1. HgAg2SiSeS3(11-1) slab [Cm]: r²SCAN+rVV10 (remark: perhaps lowered by a distortion) specific surface energy 0.46 J m⁻²
2. CoMn3 [Cmcm]: r²SCAN formation energy per atom -0.11 eV atom⁻¹